Relaxed structures from a DFT study of these cases:
- an O vacancy with added N near the interface of amorphous SiO2 on β-Ga2O3(-201)
- an O vacancy near the interface of amorphous SiO2 on β-Ga2O3(-201)

They can include metastable forms and reference structures, such as a clean host or a free molecule. Learned potentials proposed many of the starting structures, and made any amorphous part.

A periodic cell (Ga60NO155Si33, charge +2, net moment 1 μB), relaxed in r2SCAN:
249
Lattice="10.5862 0 0 0.3246 10.5813 0 0 0 27.0751" pbc="T T T"
Ga 7.997 0.551 0.323
Ga 4.087 6.796 0.284
Ga 10.267 2.871 0.59
Ga 1.751 4.742 0.668
O 9.765 1.099 0.833
O 3.496 5.141 0.883
O 5.796 7.13 0.919
O 8.04 9.361 0.864
O 8.986 6.546 1.046
O 2.044 0.336 1.223
O 1.391 3.042 1.196
O 10.77 8.878 1.238
Ga 6.368 8.8 1.26
O 6.934 1.6 1.359
O 4.079 2.35 1.445
O 6.285 4.464 1.437
O 3.017 7.971 1.353
O 9.073 3.845 1.54
O 5.114 10.066 1.471
O 0.824 5.949 1.679
Ga 0.141 0.058 2.247
Ga 5.301 1.164 2.247
Ga 7.448 3.201 2.216
Ga 4.545 4.055 2.162
Ga 9.035 8.405 2.214
Ga 6.566 6.078 2.339
Ga 2.459 2.063 2.416
Ga 1.464 7.522 2.399
Ga 3.504 9.577 2.375
Ga 9.687 5.433 2.516
O 7.193 7.97 2.954
O 9.516 10.009 3.227
O 0.775 1.474 3.342
O 1.701 9.277 3.308
O 3.479 0.707 3.442
O 5.779 2.826 3.35
O 7.95 5.293 3.442
O 5.092 5.604 3.447
O 10.039 7.254 3.399
O 3.021 3.616 3.473
O 6.326 0.09 3.616
O 8.495 2.262 3.639
O 10.696 4.355 3.74
O 4.514 8.51 3.655
O 2.305 6.5 3.771
Ga 8.022 0.561 4.097
Ga 10.202 2.651 4.168
Ga 1.83 4.78 4.2
Ga 4.029 6.844 4.226
Ga 6.182 9.015 4.207
Ga 5.587 3.021 5.097
Ga 1.521 9.379 5.184
Ga 3.367 0.916 5.273
Ga 7.741 5.189 5.272
Ga 9.923 7.267 5.251
O 1.005 7.735 5.846
O 3.186 9.815 5.831
O 5.05 1.413 5.875
O 7.217 3.519 5.865
O 9.424 5.611 5.897
O 7.885 0.641 5.99
O 6.557 6.374 6.031
O 8.713 8.443 5.984
O 6.001 9.121 6.047
O 0.357 10.562 6.001
O 2.207 2.108 6.076
O 10.053 2.773 6.061
O 1.67 4.883 6.085
O 3.827 6.968 6.087
O 4.573 4.049 6.319
Ga 6.101 0.257 7.024
Ga 8.315 2.387 7.002
Ga 9.379 9.972 6.997
Ga 0.656 1.494 7.057
Ga 2.736 3.639 7.145
Ga 10.43 4.52 7.115
Ga 5.028 5.846 7.126
Ga 2.041 6.643 7.063
Ga 7.206 7.867 7.08
Ga 4.195 8.793 7.091
Ga 5.456 3.108 7.89
O 6.73 1.835 8.022
O 9.456 1.17 8.074
O 3.232 5.395 8.114
O 0.504 6.041 8.133
O 5.415 7.553 8.083
O 2.66 8.169 8.099
O 7.6 9.619 8.05
O 4.839 10.341 8.08
O 1.024 3.295 8.162
O 8.881 3.893 8.179
O 1.663 0.462 8.314
O 8.205 6.761 8.33
O 10.372 8.908 8.256
O 3.797 2.619 8.419
O 6.03 4.755 8.4
Ga 9.901 7.235 8.84
Ga 1.478 9.362 8.837
Ga 3.354 0.91 8.953
Ga 7.734 5.089 8.983
Ga 9.282 1.336 9.914
Ga 5.228 7.677 9.926
Ga 7.414 9.757 9.903
Ga 0.877 3.415 10.034
Ga 3.043 5.507 9.953
O 6.941 8.06 10.431
O 9.104 10.242 10.399
O 4.757 5.957 10.453
O 0.327 1.779 10.609
O 2.571 3.854 10.612
O 5.946 0.327 10.743
O 9.786 7.311 10.71
O 4.132 8.902 10.659
O 1.277 9.421 10.68
O 3.043 1.106 10.756
O 1.977 6.754 10.771
O 10.3 4.595 10.927
O 7.588 5.206 10.859
O 8.239 2.263 11.294
Ga 10.176 9.16 11.589
Ga 0.447 6.191 11.73
Ga 7.953 7.05 11.66
Ga 2.632 8.358 11.735
Ga 1.433 0.651 11.869
Ga 5.503 5.196 11.947
Ga 4.586 10.431 11.873
Ga 6.48 1.605 11.988
Ga 8.79 4.172 12.032
Ga 3.373 2.814 12.06
O 8.597 8.689 12.464
O 4.716 1.624 12.569
O 10.352 0.121 12.65
O 6.248 3.518 12.692
O 2.911 9.986 12.682
O 3.995 4.49 12.815
O 6.341 6.566 12.758
O 0.722 7.897 12.845
Ga 9.156 1.397 12.975
O 1.868 2.253 12.982
O 1.342 5.147 13.036
O 8.984 6.064 13.038
O 3.648 7.287 12.973
O 5.686 9.458 13.176
O 7.478 0.773 13.417
O 9.736 3.069 13.367
N 7.323 3.914 13.395
Ga 7.469 9.525 13.607
Ga 2.958 5.786 13.69
Ga 0.851 3.53 13.828
Ga 5.303 7.763 13.779
Si 8.482 6.71 14.526
Si 0.627 7.971 14.486
O 7.396 7.934 14.617
O 1.689 6.849 15.034
O 1.001 9.448 14.975
O 9.833 7.403 15.108
Si 7.144 4.027 15.202
O 7.956 5.418 15.406
O 4.762 7.333 15.435
O 0.768 4.218 15.517
O 9.341 0.455 15.64
O 5.589 4.12 15.646
O 7.756 2.629 15.708
O 3.163 5.199 15.73
Si 1.522 5.527 16.031
Si 0.578 10.497 16.134
O 1.224 1.209 16.32
O 3.318 2.819 16.446
Si 8.204 1.277 16.501
Si 4.209 4.156 16.506
Si 4.838 8.1 16.822
O 6.929 0.373 16.92
O 3.9 9.443 16.905
O 6.377 8.527 17.157
Si 2.182 2.067 17.34
O 0.946 6.041 17.407
O 0.574 9.611 17.469
O 9.013 1.706 17.815
O 4.459 4.613 18.033
O 4.258 7.182 18.038
Si 6.782 9.819 18.032
O 8.17 4.163 18.199
O 3.065 1.131 18.287
O 1.348 3.046 18.33
Si 3.837 10.18 18.366
O 6.495 6.135 18.798
Si 0.2 6.338 18.829
O 9.166 6.46 18.765
Si 8.531 2.762 18.932
Si 4.888 5.961 18.879
O 5.405 10.178 18.861
Si 1.023 9.279 18.995
O 8.033 9.526 19.019
Si 7.923 5.484 19.127
O 2.61 9.515 19.212
O 0.773 7.731 19.349
O 7.137 2.244 19.577
Si 0.706 3.508 19.766
O 0.618 5.122 19.788
O 9.795 2.901 19.921
O 10.557 10.169 19.865
Si 9.013 9.818 20.288
O 4.338 5.971 20.392
O 7.888 4.978 20.657
O 1.55 3.074 21.049
O 8.05 0.441 21.132
Si 6.938 1.596 21.063
O 5.442 1.017 21.231
O 9.14 8.556 21.297
O 3.307 10.378 21.751
Si 7.303 4.37 22.05
Si 4.41 5.638 21.998
O 7.343 2.753 22.11
Si 4.169 0.855 22.217
O 5.744 4.75 22.212
O 3.561 2.317 22.449
Si 2.363 3.378 22.415
O 3.05 4.84 22.396
O 0.917 8.831 22.537
Si 9.86 8.667 22.753
Si 2.183 9.827 22.845
O 4.542 6.931 22.969
O 8.281 4.95 23.182
O 1.197 0.608 23.387
O 9.291 10.017 23.465
O 4.738 0.372 23.649
O 9.368 7.362 23.578
O 1.384 3.161 23.721
O 3.103 9.211 24.019
Si 8.293 6.259 24.128
O 6.769 6.722 24.254
Si 0.861 1.785 24.41
Si 5.231 7.166 24.45
O 9.863 1.636 24.727
Si 4.426 9.905 24.683
Si 8.976 0.248 24.855
O 5.459 8.715 24.933
O 7.64 0.687 25.622
O 8.727 5.82 25.608
O 4.295 6.513 25.585
O 1.551 1.528 25.882
O 9.919 9.708 25.889
O 3.707 0.066 26.073
O 0.269 7.229 26.297
O 1.805 9.425 26.304
Si 2.213 0.246 26.65
O 10.722 4.619 26.683
Si 9.812 6.046 26.749
Si 0.384 8.792 26.656

A periodic cell (Ga60NO155Si33, charge +3), relaxed in r2SCAN:
249
Lattice="10.5862 0 0 0.3246 10.5813 0 0 0 27.0751" pbc="T T T"
Ga 8.003 0.54 0.309
Ga 4.092 6.782 0.287
Ga 10.28 2.857 0.569
Ga 1.761 4.729 0.652
O 9.77 1.087 0.819
O 8.051 9.35 0.849
O 3.504 5.129 0.884
O 5.804 7.119 0.909
O 8.999 6.537 1.032
O 2.046 0.335 1.208
O 1.395 3.036 1.196
Ga 6.376 8.79 1.228
O 10.779 8.87 1.222
O 6.943 1.591 1.343
O 3.02 7.961 1.343
O 4.086 2.342 1.432
O 6.297 4.455 1.423
O 5.121 10.056 1.443
O 9.085 3.83 1.521
O 0.834 5.934 1.664
Ga 0.146 0.051 2.232
Ga 5.31 1.155 2.222
Ga 7.46 3.19 2.196
Ga 4.559 4.043 2.151
Ga 9.042 8.395 2.197
Ga 6.58 6.068 2.324
Ga 3.51 9.57 2.348
Ga 2.467 2.054 2.403
Ga 1.461 7.515 2.381
Ga 9.698 5.416 2.492
O 7.203 7.959 2.938
O 9.525 9.997 3.216
O 0.785 1.458 3.337
O 5.79 2.817 3.335
O 1.706 9.27 3.292
O 3.488 0.694 3.421
O 7.967 5.281 3.424
O 5.102 5.595 3.43
O 10.055 7.245 3.379
O 3.032 3.601 3.47
O 6.332 0.088 3.599
O 8.502 2.255 3.631
O 4.516 8.509 3.638
O 10.697 4.345 3.732
O 2.301 6.496 3.762
Ga 8.029 0.551 4.079
Ga 10.211 2.637 4.153
Ga 1.834 4.769 4.171
Ga 4.032 6.839 4.186
Ga 6.189 9.009 4.174
Ga 5.61 2.996 5.082
Ga 3.38 0.905 5.245
Ga 7.77 5.164 5.248
Ga 9.939 7.254 5.224
Ga 1.528 9.374 5.159
O 1.011 7.735 5.842
O 3.189 9.81 5.821
O 5.057 1.397 5.866
O 7.233 3.504 5.86
O 9.442 5.606 5.895
O 7.897 0.627 5.98
O 6.584 6.359 5.997
O 8.74 8.437 5.964
O 6.017 9.115 6.02
O 0.374 10.547 6.005
O 2.221 2.086 6.07
O 10.072 2.757 6.054
O 1.672 4.866 6.064
O 3.841 6.96 6.056
O 4.592 4.029 6.302
Ga 6.115 0.245 7.005
Ga 0.666 1.482 7.05
Ga 8.331 2.371 6.995
Ga 2.056 6.632 7.016
Ga 7.235 7.852 7.03
Ga 4.209 8.781 7.045
Ga 9.396 9.963 6.982
Ga 2.757 3.617 7.105
Ga 10.452 4.504 7.098
Ga 5.058 5.827 7.069
Ga 5.476 3.105 7.888
O 6.736 1.818 8.011
O 5.439 7.545 8.025
O 7.617 9.592 8.029
O 9.463 1.155 8.08
O 3.241 5.377 8.054
O 0.541 6.02 8.141
O 2.683 8.147 8.096
O 4.855 10.312 8.078
O 1.052 3.278 8.16
O 8.906 3.886 8.16
O 1.675 0.455 8.319
O 8.221 6.767 8.315
O 10.376 8.902 8.271
O 3.813 2.615 8.417
O 6.046 4.761 8.377
Ga 9.923 7.213 8.82
Ga 1.492 9.35 8.812
Ga 3.372 0.901 8.925
Ga 7.754 5.083 8.954
Ga 5.233 7.703 9.832
Ga 9.246 1.351 9.921
Ga 2.99 5.511 9.852
Ga 7.45 9.67 9.867
Ga 0.916 3.361 10.025
O 4.712 5.986 10.359
O 9.087 10.252 10.432
O 6.932 8.001 10.453
O 0.307 1.752 10.618
O 2.601 3.869 10.621
O 5.962 0.2 10.735
O 9.825 7.292 10.709
O 4.136 8.861 10.67
O 1.281 9.423 10.675
O 3.048 1.089 10.752
O 7.729 5.218 10.819
O 1.99 6.731 10.796
O 10.362 4.515 10.989
O 8.058 2.393 11.052
Ga 7.977 6.952 11.639
Ga 10.171 9.153 11.562
Ga 0.443 6.158 11.731
Ga 2.623 8.339 11.712
Ga 1.423 0.623 11.843
Ga 6.574 1.541 11.845
Ga 4.604 10.404 11.838
Ga 8.752 4.012 11.892
Ga 3.397 2.786 12.024
Ga 4.957 5.695 12.1
O 4.813 1.639 12.456
O 8.615 8.628 12.46
O 10.372 0.074 12.687
O 2.932 9.948 12.674
O 6.374 6.489 12.838
O 3.782 7.097 12.941
O 0.787 7.897 12.861
O 1.869 2.244 12.958
O 3.994 4.413 12.968
O 6.258 3.391 13.105
O 1.348 5.153 13.057
O 8.991 6.062 13.097
O 5.665 9.44 13.188
O 7.517 0.757 13.376
O 9.668 2.973 13.36
N 7.278 3.94 13.49
Ga 7.458 9.524 13.502
Ga 9.293 1.196 13.551
Ga 0.804 3.527 13.754
Ga 2.902 5.758 13.857
Ga 5.438 7.767 13.917
Si 8.508 6.769 14.529
Si 0.645 8.012 14.487
O 7.372 7.97 14.619
O 1.044 9.485 15
O 1.656 6.846 15.071
O 9.821 7.536 15.107
Si 7.177 4.16 15.356
O 9.406 0.624 15.533
O 0.739 4.199 15.476
O 8.007 5.528 15.509
O 4.665 7.367 15.477
O 7.743 2.689 15.719
O 5.621 4.257 15.781
O 3.109 5.211 15.817
Si 1.442 5.503 16.065
Si 0.649 10.554 16.142
O 1.279 1.259 16.328
Si 8.205 1.341 16.512
O 3.381 2.835 16.481
Si 4.206 4.208 16.592
O 6.988 0.365 16.896
Si 4.78 8.141 16.866
O 3.851 9.489 16.935
O 6.334 8.56 17.138
Si 2.218 2.121 17.373
O 0.814 6.028 17.402
O 0.497 9.717 17.482
O 9.052 1.751 17.793
Si 6.778 9.832 18.028
O 4.392 4.658 18.121
O 4.222 7.232 18.092
O 8.13 4.176 18.197
O 3.062 1.183 18.346
O 1.366 3.123 18.321
Si 3.816 10.225 18.4
O 6.455 6.158 18.81
O 9.113 6.474 18.815
O 5.402 10.216 18.847
Si 8.542 2.785 18.94
Si 4.848 6.012 18.944
Si 10.729 6.368 18.854
Si 0.973 9.338 19.007
O 8.017 9.521 19.014
Si 7.873 5.49 19.15
O 2.561 9.568 19.212
O 0.731 7.779 19.295
O 7.167 2.211 19.564
Si 0.727 3.561 19.777
O 0.62 5.175 19.812
O 9.815 2.944 19.906
O 10.506 10.207 19.885
Si 8.971 9.808 20.312
O 4.313 6.028 20.451
O 7.834 4.95 20.659
O 1.576 3.104 21.042
Si 6.901 1.594 21.06
O 7.966 0.4 21.161
O 5.381 1.075 21.186
O 9.137 8.532 21.288
O 3.283 10.403 21.737
O 7.315 2.746 22.104
Si 7.265 4.362 22.072
Si 4.388 5.657 22.052
Si 4.147 0.872 22.217
O 5.709 4.746 22.237
Si 2.347 3.392 22.444
O 3.028 4.858 22.437
O 3.535 2.323 22.509
O 0.918 8.83 22.516
Si 9.864 8.65 22.748
Si 2.174 9.835 22.841
O 4.545 6.953 23.003
O 8.257 4.947 23.183
O 1.181 0.607 23.393
O 9.282 9.995 23.45
O 4.766 0.341 23.608
O 9.387 7.337 23.564
O 1.332 3.168 23.715
O 3.109 9.22 24.001
Si 8.296 6.257 24.13
O 6.784 6.759 24.258
Si 0.822 1.787 24.406
Si 5.242 7.178 24.481
O 9.824 1.629 24.703
Si 4.426 9.917 24.674
Si 8.959 0.227 24.841
O 5.441 8.725 24.984
O 7.622 0.65 25.61
O 8.735 5.807 25.601
O 4.311 6.49 25.593
O 1.5 1.539 25.886
O 9.93 9.699 25.869
O 3.688 0.124 26.032
O 0.281 7.222 26.281
O 1.815 9.427 26.289
Si 2.2 0.261 26.633
Si 0.395 8.785 26.639
O 0.15 4.609 26.665
Si 9.827 6.036 26.736

A periodic cell (Ga60NO155Si33, charge +4, net moment 1 μB), relaxed in r2SCAN:
249
Lattice="10.5862 0 0 0.3246 10.5813 0 0 0 27.0751" pbc="T T T"
Ga 7.998 0.528 0.305
Ga 4.086 6.775 0.255
Ga 10.28 2.848 0.538
Ga 1.748 4.735 0.657
O 9.755 1.087 0.843
O 3.502 5.117 0.89
O 5.789 7.1 0.92
O 8.036 9.345 0.869
O 8.982 6.523 1.044
O 2.056 0.352 1.216
O 1.412 3.019 1.172
Ga 6.364 8.771 1.214
O 10.767 8.862 1.234
O 3.018 7.947 1.339
O 6.914 1.57 1.356
O 4.115 2.35 1.511
O 9.085 3.811 1.519
O 6.271 4.447 1.472
O 5.12 10.052 1.465
O 0.828 5.926 1.681
Ga 0.114 0.028 2.235
Ga 7.458 3.175 2.171
Ga 4.536 4.174 2.247
Ga 9.034 8.373 2.204
Ga 5.374 1.056 2.333
Ga 6.601 6.082 2.339
Ga 3.494 9.55 2.339
Ga 1.456 7.51 2.386
Ga 2.35 2.032 2.462
Ga 9.69 5.409 2.501
O 7.194 7.938 2.947
O 9.514 9.975 3.23
O 5.665 2.778 3.333
O 1.708 9.27 3.295
O 3.489 0.738 3.411
O 0.729 1.449 3.353
O 3.003 3.606 3.422
O 7.957 5.261 3.437
O 10.044 7.232 3.392
O 5.102 5.62 3.469
O 8.448 2.24 3.627
O 4.512 8.512 3.647
O 6.347 0.04 3.652
O 10.696 4.326 3.721
O 2.31 6.482 3.755
Ga 8.047 0.522 4.122
Ga 10.151 2.647 4.167
Ga 1.813 4.777 4.198
Ga 4.015 6.86 4.241
Ga 6.195 8.954 4.217
Ga 5.575 2.967 5.116
Ga 9.915 7.245 5.245
Ga 1.505 9.353 5.177
Ga 3.354 0.884 5.271
Ga 7.734 5.162 5.268
O 7.208 3.481 5.832
O 1.002 7.706 5.839
O 3.178 9.784 5.814
O 5.039 1.356 5.863
O 9.419 5.584 5.884
O 7.877 0.614 5.995
O 6.544 6.334 6.037
O 8.7 8.415 5.977
O 0.335 10.534 5.988
O 2.192 2.08 6.066
O 10.032 2.756 6.054
O 1.672 4.862 6.075
O 3.818 6.943 6.098
O 5.993 9.076 6.05
O 4.56 3.998 6.339
Ga 6.092 0.216 7.024
Ga 0.622 1.471 7.042
Ga 8.294 2.363 7.01
Ga 9.367 9.945 7.003
Ga 2.719 3.61 7.144
Ga 10.407 4.503 7.114
Ga 5.019 5.808 7.138
Ga 2.026 6.618 7.075
Ga 7.204 7.827 7.084
Ga 4.184 8.751 7.086
Ga 5.426 3.069 7.934
O 6.703 1.801 8.007
O 7.6 9.586 8.045
O 9.442 1.157 8.07
O 3.221 5.36 8.125
O 0.492 6.012 8.135
O 5.408 7.517 8.089
O 2.647 8.149 8.11
O 4.828 10.292 8.078
O 1.016 3.288 8.156
O 8.86 3.879 8.171
O 1.625 0.431 8.292
O 8.195 6.724 8.337
O 10.354 8.872 8.257
O 3.762 2.565 8.443
O 6.008 4.717 8.423
Ga 1.447 9.337 8.835
Ga 3.314 0.843 8.911
Ga 9.888 7.2 8.854
Ga 7.713 5.058 9.005
Ga 9.23 1.381 9.917
Ga 5.248 7.651 9.929
Ga 7.476 9.71 9.899
Ga 0.884 3.44 10.021
Ga 3.051 5.474 9.968
O 6.956 8.036 10.432
O 9.145 10.255 10.384
O 4.75 5.95 10.48
O 0.307 1.806 10.569
O 2.595 3.808 10.635
O 6.02 0.291 10.745
O 2.988 0.92 10.748
O 9.783 7.311 10.723
O 4.148 8.88 10.683
O 1.288 9.41 10.696
O 1.948 6.708 10.768
O 7.568 5.213 10.887
O 8.092 2.42 11.027
O 10.296 4.576 10.956
Ga 10.173 9.189 11.603
Ga 7.97 7.043 11.687
Ga 2.611 8.299 11.66
Ga 1.337 0.787 11.825
Ga 0.397 6.192 11.776
Ga 4.715 10.451 11.762
Ga 6.582 1.661 11.916
Ga 8.771 4.006 11.947
Ga 5.575 5.195 11.943
Ga 3.409 2.928 12.17
O 4.759 1.692 12.394
O 8.578 8.732 12.445
O 2.923 10.075 12.592
O 10.368 0.138 12.677
O 6.279 3.535 12.762
O 6.328 6.607 12.759
O 4.033 4.572 12.86
O 0.733 7.935 12.855
O 1.886 2.282 12.987
O 1.366 5.165 13.036
O 3.593 7.385 13.009
O 9.01 6.135 13.075
O 5.638 9.509 13.175
O 9.753 2.956 13.343
O 7.504 0.799 13.4
N 7.385 3.95 13.412
Ga 9.283 1.219 13.617
Ga 7.426 9.558 13.566
Ga 2.962 5.85 13.732
Ga 0.825 3.571 13.816
Ga 5.3 7.791 13.784
Si 8.489 6.79 14.54
Si 0.63 8.018 14.496
O 7.368 7.991 14.601
O 1.653 6.868 15.046
O 1.055 9.505 14.966
O 9.81 7.546 15.127
Si 7.178 4.109 15.216
O 7.983 5.497 15.435
O 4.739 7.356 15.431
O 9.415 0.616 15.536
O 0.752 4.232 15.51
O 5.617 4.191 15.64
O 7.775 2.681 15.7
O 3.152 5.232 15.723
Si 1.506 5.537 16.043
Si 0.664 10.55 16.14
O 1.29 1.256 16.316
O 3.362 2.863 16.423
Si 8.211 1.348 16.518
Si 4.232 4.214 16.5
Si 4.839 8.126 16.821
O 6.998 0.365 16.888
O 3.905 9.475 16.893
O 6.386 8.549 17.124
Si 2.246 2.124 17.35
O 0.929 6.045 17.413
O 0.52 9.687 17.463
O 9.071 1.736 17.797
O 4.463 4.66 18.027
Si 6.808 9.821 18.019
O 4.272 7.224 18.051
O 8.185 4.169 18.201
O 3.133 1.182 18.279
O 1.395 3.094 18.326
Si 3.859 10.218 18.356
O 6.506 6.153 18.8
Si 0.206 6.359 18.846
O 9.174 6.468 18.789
O 5.432 10.197 18.837
Si 8.573 2.778 18.943
Si 4.897 5.997 18.893
Si 1.008 9.327 18.994
O 8.051 9.525 19.004
Si 7.928 5.491 19.135
O 2.595 9.585 19.175
O 0.779 7.772 19.312
O 7.187 2.215 19.562
Si 0.753 3.541 19.775
O 0.655 5.155 19.807
O 9.844 2.921 19.915
O 10.541 10.197 19.874
Si 9.003 9.812 20.299
O 4.34 5.995 20.401
O 7.887 4.964 20.655
O 1.602 3.08 21.043
Si 6.929 1.593 21.055
O 8.003 0.406 21.154
O 5.41 1.063 21.204
O 9.151 8.54 21.289
O 3.297 10.397 21.753
Si 7.296 4.367 22.049
Si 4.411 5.652 22.007
O 7.338 2.751 22.098
Si 4.171 0.861 22.224
O 5.741 4.76 22.215
Si 2.374 3.384 22.436
O 3.059 4.846 22.414
O 3.555 2.307 22.537
O 0.923 8.829 22.53
Si 9.869 8.653 22.747
Si 2.176 9.837 22.842
O 4.546 6.947 22.979
O 8.268 4.95 23.185
O 1.173 0.606 23.397
O 9.292 10 23.463
O 4.782 0.319 23.623
O 9.384 7.351 23.581
O 1.355 3.172 23.718
O 3.095 9.228 24.024
Si 8.292 6.262 24.12
O 6.781 6.767 24.259
Si 0.826 1.797 24.395
Si 5.231 7.162 24.459
O 9.828 1.644 24.722
Si 4.423 9.909 24.683
Si 8.96 0.242 24.84
O 5.407 8.698 25.023
O 7.62 0.667 25.616
O 8.716 5.806 25.603
O 4.307 6.45 25.576
O 1.49 1.538 25.892
O 9.916 9.719 25.897
O 3.684 0.126 26.05
O 0.263 7.219 26.298
O 1.805 9.417 26.315
Si 2.186 0.256 26.627
Si 0.377 8.784 26.642
O 0.141 4.606 26.675
Si 9.804 6.033 26.732
